Calculated properties

Task: estimate the HSE06-D3(BJ)//r²SCAN+rVV10 result for the reaction O-Co(C5H5)* + N2H4 → O-Co(NHNH2)* + CpH (co-reactant's ligand exchange; following O-H* + CoCp2 → O-Co(C5H5)* + CpH; the grafted Co is bonded to one O and one OH of the surface) on α-cristobalite SiO$_2$(101) with single silanols (one OH per surface Si) at 4.9 per nm² (periodic surface cell, 1.63 nm²) (remark: r2SCAN+rVV10 missed its lab check on barriers; a lower path may exist; a spin crossing wasn't calculated; its electronic state is in doubt; the reference surface isn't in its lowest form).
Answer: transition-state energy relative to the separated reactants 0.64 eV

Task: estimate the HSE06-D3(BJ)//r²SCAN+rVV10 result for the reaction C2H2(g) → C2H2* (addition to dangling bonds; one C atom bonds to each site) at two neighbouring rebonded atoms at a step's foot (bare Si and bare Si) on clean silicon (001) 2×1 surface with SB steps of the rebonded type (periodic surface cell, 4.73 nm²) (remark: r2SCAN+rVV10 missed its lab check on barriers; a barrierless path may exist; a higher saddle may lie on the way; a lower path may exist; the saddle may be that of another motion; the steps were kept buckled, though a level form with spins is lower in some methods).
Answer: transition-state energy relative to the separated reactants -0.79 eV